compound; symmetry; system; method; remark; result; measured
NaCaIrH6; F-43m, No. 216; neutral H interstitial, 72-atom cell, chemical potentials of the pure elements; r²SCAN; -; E_form 2.4 eV; -
Sc5CN4; I4/m, No. 87; neutral N vacancy, 30-atom simulation cell; HSE; doubtful: the average over energy may be far from the value at the Fermi level itself, and can even change the other way; near-Fermi-level density of states (DOS, window half-width ≈ 0.4 eV) 0.050 states/eV per atom; -
Ti2Ru3Ga; P-3m1, No. 164; -; GGA-PBEsol; -; bulk modulus K 234 GPa; -
Y6TaNbO14; C2, No. 5; -; r²SCAN; -; "directional harmonic mean hole mass ⟨1/m_h*⟩⁻¹ 1.850 m₀; modulus of rigidity (Hill average) 84.93 GPa; E_VRH 213.6 GPa; excess enthalpy over a mechanical mixture of C2221 Y3TaO7 and C2221 Y3NbO7 -0.001 meV atom⁻¹; polycrystalline Poisson's ratio ν (Hill average) 0.258; aggregate compressional wave velocity V_P 6.671 km s⁻¹"; -
BaIr2BAs; I4mm, No. 107; (100)-oriented surface, film 6.0 angstroms in thickness; HSE; -; theoretical bandgap 0.0 eV; -
YGe; I41/amd; -; r²SCAN; -; theoretical bandgap 0.0 eV; YGe (Cmcm): band gap 0 eV (metallic, no gap)
YCo4Sn6; I-42m, No. 121; -; GGA-PBEsol; -; near-Fermi-level density of states (DOS, window half-width ≈ 0.4 eV) 0.589 states/eV per atom; -
Zr5N5O2; C2/m, No. 12; neutral Zr vacancy (next to 5 N and 1 O), 36-atom simulation cell; r²SCAN; doubtful: the average over energy may be far from the value at the Fermi level itself, and can even change the other way; near-Fermi-level density of states (DOS, window half-width ≈ 0.4 eV) 0.085 states/eV per atom; -
PtNiCu3; Imm2, No. 44; (110)-oriented surface, film 8.4 angstroms in thickness; r²SCAN; -; work function 5.1 eV; -
WMo2VS8; P3m1, No. 156; -; HSE06+D3(BJ); -; highest spin moment of any atom 1.165 μB; -
MgHg2ZnS4; R3m, No. 160; Au dopant on a Zn site, substituted fraction x = 1/4; HSE; doubtful: it includes the strain energy of another functional's geometry; substitutional energy 3.0 eV; -
MnIr3; Pm-3m, No. 221; (111)-oriented surface, film 4.4 angstroms in thickness; r²SCAN; -; net magnetic moment μ 0.9 μB/atom; -
GaBAs2; P3m1; -; HSE; -; theoretical bandgap 0.7 eV; -
Co3Ni; P63/mmc; -; PBEsol+DMFT; -; "largest paramagnetic-state d-shell local moment at long times 0.904 μB; largest equal-time local magnetic moment of any d shell 1.645 μB"; -
MgPb5S2Se4; P-1, No. 2; neutral Se vacancy (next to 6 Pb), 36-atom cell, chemical potentials of the pure elements; r²SCAN; doubtful: it includes the strain energy of another functional's geometry; E_form 2.2 eV; -
Fe2Co3Ge; P-3m1, No. 164; (10-10)-oriented surface, film 10.3 angstroms in thickness; HSE; -; net magnetic moment μ 1.9 μB/atom; -